According to DD-r2SCANH, GaNaO$_{8}$W$_{2}$ in P$\bar{3}$m1, no. 164 has an onset of the high-absorption region (α ≥ 10/μm) of 8.088 eV, a reflectance R at λ = 589 nm of 7.526 %, a 589 nm refractive index of 1.756, an optical extinction coefficient at a wavelength of 589 nm of 0.000, a 193 nm refractive index of 2.018 and an optical extinction coefficient at a wavelength of 193 nm of 0.000. At the Hartree-Fock level, CN$_{2}$OSe$_{2}$ in P2$_{1}$2$_{1}$2$_{1}$, no. 19 shows an onset of the high-absorption region (α ≥ 10/μm) of 8.382 eV, a reflectance R at λ = 589 nm of 6.879 %, a 589 nm refractive index of 1.711, an optical extinction coefficient at a wavelength of 589 nm of 0.000, a 193 nm refractive index of 1.902 and an optical extinction coefficient at a wavelength of 193 nm of 0.000. At the PBEsol level, Li3AsO4 in P-43n (+3% biaxial strain in the (001) plane) shows an onset of the high-absorption region (α ≥ 10/μm) of 4.651 eV, a reflectance R at λ = 589 nm of 8.816 %, a 589 nm refractive index of 1.845, an optical extinction coefficient at a wavelength of 589 nm of 0.000, a 193 nm refractive index of 1.907 and an optical extinction coefficient at a wavelength of 193 nm of 0.775. At the r²SCAN level, MnNbO$_{6}$Sr$_{2}$ in I4/m, no. 87 shows an onset of the high-absorption region (α ≥ 10/μm) of 3.569 eV, a reflectance R at λ = 589 nm of 16.74 %, a 589 nm refractive index of 2.382, an optical extinction coefficient at a wavelength of 589 nm of 0.073, a 193 nm refractive index of 1.457 and an optical extinction coefficient at a wavelength of 193 nm of 1.061. According to r2SCAN+rVV10, SSb$_{2}$Te$_{2}$ in P2/m, no. 10 (+1% uniaxial strain along [010]) has an onset of the high-absorption region (α ≥ 10/μm) of 0.945 eV, a reflectance R at λ = 589 nm of 62.63 %, a 589 nm refractive index of 5.150, an optical extinction coefficient at a wavelength of 589 nm of 4.160, a 193 nm refractive index of 0.981 and an optical extinction coefficient at a wavelength of 193 nm of 1.487. According to PBEsol, CrO$_{6}$Zn$_{3}$ in R3, no. 146 has an onset of the high-absorption region (α ≥ 10/μm) of 1.341 eV, a reflectance R at λ = 589 nm of 32.01 %, a 589 nm refractive index of 3.048, a 193 nm refractive index of 1.583 and an optical extinction coefficient at a wavelength of 193 nm of 1.020. At the LDA level, cadmium germanium phosphide chalcopyrite (+2.4% biaxial strain in the (110) plane, other dimensions held) shows an onset of the high-absorption region (α ≥ 10/μm) of 1.531 eV, a reflectance R at λ = 589 nm of 42.62 %, a 589 nm refractive index of 3.797, an optical extinction coefficient at a wavelength of 589 nm of 1.859, a 193 nm refractive index of 1.212 and an optical extinction coefficient at a wavelength of 193 nm of 2.410. When unstrained CdGeP2 (chalcopyrite, I-42d) is measured, the refractive index is 3.15 (at 10600 nm). At the r²SCAN level, GaO$_{6}$Y$_{3}$ in Cmc2$_{1}$, no. 36 shows an onset of the high-absorption region (α ≥ 10/μm) of 5.384 eV, a reflectance R at λ = 589 nm of 11.05 %, a 589 nm refractive index of 1.996, an optical extinction coefficient at a wavelength of 589 nm of 0.000, a 193 nm refractive index of 2.510 and an optical extinction coefficient at a wavelength of 193 nm of 0.565. According to r2SCAN-L, cadmium pyroarsenate in P$\bar{1}$, no. 2 has an onset of the high-absorption region (α ≥ 10/μm) of 3.909 eV, a reflectance R at λ = 589 nm of 11.36 %, a 589 nm refractive index of 2.017, an optical extinction coefficient at a wavelength of 589 nm of 0.001, a 193 nm refractive index of 1.902 and an optical extinction coefficient at a wavelength of 193 nm of 0.663. At the PBE0-1/3 level, Au$_{4}$S$_{4}$Zr in I$\bar{4}$2m, no. 121 shows an onset of the high-absorption region (α ≥ 10/μm) of 1.952 eV, a reflectance R at λ = 589 nm of 35.82 %, a 589 nm refractive index of 3.296, an optical extinction coefficient at a wavelength of 589 nm of 1.444, a 193 nm refractive index of 1.898 and an optical extinction coefficient at a wavelength of 193 nm of 1.756. According to DD-RSH-CAM, CsKTeF6 in P312 (+1.2% shear strain between [0001] and [11-20]) has an onset of the high-absorption region (α ≥ 10/μm) of 8.502 eV, a reflectance R at λ = 589 nm of 2.753 %, a 589 nm refractive index of 1.398, an optical extinction coefficient at a wavelength of 589 nm of 0.000, a 193 nm refractive index of 1.509 and an optical extinction coefficient at a wavelength of 193 nm of 0.000. According to PBEsol, InGa4AlAs6 in Pmm2 (on the lattice of InGa4AlP6) has an onset of the high-absorption region (α ≥ 10/μm) of 2.236 eV, a reflectance R at λ = 589 nm of 37.80 %, a 589 nm refractive index of 4.162, an optical extinction coefficient at a wavelength of 589 nm of 0.346, a 193 nm refractive index of 1.266 and an optical extinction coefficient at a wavelength of 193 nm of 2.873. According to MN15-L, HfPtS$_{3}$Te in P3m1, no. 156 (+3% uniaxial strain along [0001]) has an onset of the high-absorption region (α ≥ 10/μm) of 1.521 eV, a reflectance R at λ = 589 nm of 35.89 %, a 589 nm refractive index of 3.350, an optical extinction coefficient at a wavelength of 589 nm of 1.407, a 193 nm refractive index of 2.327 and an optical extinction coefficient at a wavelength of 193 nm of 1.680. According to r²SCAN, Mg$_{2}$MoO$_{5}$ in Cmcm, no. 63 (at 15 GPa) has an onset of the high-absorption region (α ≥ 10/μm) of 3.301 eV, a reflectance R at λ = 589 nm of 17.57 %, a 589 nm refractive index of 2.444, an optical extinction coefficient at a wavelength of 589 nm of 0.000, a 193 nm refractive index of 1.255 and an optical extinction coefficient at a wavelength of 193 nm of 0.896. At the MN12-SX level, magnesium hexafluorogermanate in P$\bar{3}$1c, no. 163 shows an onset of the high-absorption region (α ≥ 10/μm) of 9.165 eV, a reflectance R at λ = 589 nm of 2.541 %, a 589 nm refractive index of 1.379, an optical extinction coefficient at a wavelength of 589 nm of 0.000, a 193 nm refractive index of 1.440 and an optical extinction coefficient at a wavelength of 193 nm of 0.000. At the HSE06 level, ScIn6GaN8 in P3m1 shows an onset of the high-absorption region (α ≥ 10/μm) of 2.753 eV, a reflectance R at λ = 589 nm of 20.19 %, a 589 nm refractive index of 2.582, an optical extinction coefficient at a wavelength of 589 nm of 0.331, a 193 nm refractive index of 2.392 and an optical extinction coefficient at a wavelength of 193 nm of 1.426.